Computed values

Ba2Ag, thin (100)-oriented layer, ca. 12 Å thick, outermost silver exchanged for cadmium; TM; WF: 2.80 eV
TaRh2 (Cmmm), (010) facet, film thickness 11.9 Å; DFT-PBEsol; WF: 4.84 eV
YMn2PN (Cmcm), (100) facet, film thickness 7.1 Å; SOGGA; WF: 3.63 eV
Hf4TiN4 (I4/m), (001) facet, film thickness 9.0 Å; TM; WF: 2.94 eV
WFe2Al (P4/mmm), (110) facet, film thickness 8.1 Å; DFT-PBEsol; WF: 4.85 eV
Sr4HgPb2 (R-3m), (10-11) surface, 9.6 Å film; DFT (LDA); WF: 3.07 eV
TaMoSi (Pnma), (001) facet, film thickness 8.0 Å; optB86b-vdW; WF: 4.72 eV
Au4Al (P213), (001) surface, 3.5 Å film; N12 (remark: doubtful); WF: 4.56 eV
La2PdCuGe2 (P-6m2), (11-20) surface, 8.6 Å film; DFT (r2SCAN); WF: 3.80 eV
BaSr2Ga2Si2 (Immm), (100) facet, film thickness 10.4 Å; DFT (r2SCAN); WF: 3.09 eV
Ti2Co2Pd (P4/mbm), (100) surface, 13.5 Å film; BEEF-vdW; WF: 4.13 eV
TiNbSi4 (C2/m), (001) facet, film thickness 7.2 Å; DFT (LDA); WF: 4.44 eV
Ti2AgAl3 (P3m1), (11-20) facet, film thickness 7.3 Å; DFT-PBEsol; WF: 3.88 eV
Sr5Mg (P-62m), (10-10) facet, film thickness 18.2 Å; hybrid DFT (HSE06); WF: 2.52 eV
Y2NiAl4Si2 (I4/mmm), (101) surface, 8.0 Å film; DFT (LDA); WF: 4.09 eV
CrNbCN (R3m), (11-20) facet, film thickness 7.6 Å; DFT (r2SCAN) (remark: doubtful); WF: 4.10 eV